bare Si(100), with buckled dimers (p(2×2)), one impact of a neutral 25 eV Ne atom, incident along the normal, on a line that passes 1.79 Å from Si at the top and 0.84 Å from Si 1.4 Å below the top, slab at 0 K / r²SCAN molecular dynamics (remark: not checked against measurements; one trajectory, not a mean) / number of the slab's bonds left broken (between the atoms that remain, after relaxing) 0.00
reconstructed β-Si3N4(0001) without any termination, one impact of a neutral 50 eV Ar atom, θ = 55°, impact parameters 0.82 Å to N at 0.5 Å below the top and 1.53 Å to Si at 1.9 Å below the top, T = 0 K / r²SCAN molecular dynamics (remark: not checked against measurements; one trajectory, not a mean) / number of the slab's bonds left broken (between the atoms that remain, after relaxing) 8 / number of new bonds in the slab (between the atoms that remain, after relaxing) 5